Within PBEsol + harmonic transition-state theory on rescaled r2SCAN geometries and vibrations, diffusion of interstitial phosphorus in TiAl<sub>3</sub> (space group #139) (kick-out path with P replacing lattice Al, fastest axis [001], P2 pressure of 1 bar, dilute limit, compound formation neglected) (remark: not checked against measurements) is found to have a log₁₀ of the permeability Φ (atoms m⁻¹ s⁻¹) at 100 °C of -2.6, a log₁₀ of the permeability Φ (atoms m⁻¹ s⁻¹) at 400 °C of 6.7 and a log₁₀ of the permeability Φ (atoms m⁻¹ s⁻¹) at 800 °C of 11.1.
hydrolytic Si–Si scission of SiF<sub>3</sub>-Si(SiH<sub>3</sub>)(GeH<sub>3</sub>)<sub>2</sub>, a cluster model for SiGe, in water (microsolvated by 3 additional waters, in pure water, associative channel) was studied in r2SCAN-D4/SMD//B3LYP-D4 (remark: this method missed its lab check), where its Gibbs free energy of the reactant complex relative to the separated reactants at 25 °C equals 24.2 kJ mol⁻¹, its G(TS1) − G(separated reactants) for Si–O bond formation with H transfer at 25 °C equals 54.6 kJ mol⁻¹, its free energy of the adduct intermediate relative to the isolated reactants at 25 °C equals 3.2 kJ mol⁻¹, its relative Gibbs energy of TS2 at 25 °C (Si-Si bond cleavage and 2 H transfers, separated reactants = 0) equals 66.4 kJ mol⁻¹ and its free energy of the product complex with respect to the isolated reactants at 25 °C equals -77.5 kJ mol⁻¹.
Within r2SCAN+rVV10, a shorted capacitor of polar (Pca21) Hf0.5Zr0.5O2 (001) between W(110) electrodes (8 cation planes thick, ordered alloy, bcc W strained to fit the film, abrupt single-domain model, polarization counted from cubic fluorite, with 1/2 O removed and 1/2 F added for each outermost cation at its top interface, polarized toward the top interface) (remark: not checked against measurements) is found to have a change in the top electron barrier on going from the stoichiometric to the off-stoichiometric interface of -0.12 eV.
Within DFT-PBEsol, the band of the Si-O stretch of OH bonded to Si (mixed with the motion of the slab's own bonds; the lower in wavenumber of 2 such; 2 modes per cell) at the reacting site after the step O-H* + SiMe2(NMe2)2 → O-SiMe2(NMe2)* + HNMe2 on Q³ α-cristobalite SiO<sub>2</sub>(101) surface (4.9 SiOH nm⁻²) (cell covering 1.6 square nanometres) (remark: such values missed their lab check in r2SCAN+rVV10; the product may have lower forms) is found to have an intensity-weighted average harmonic wavenumber of 896 1/cm.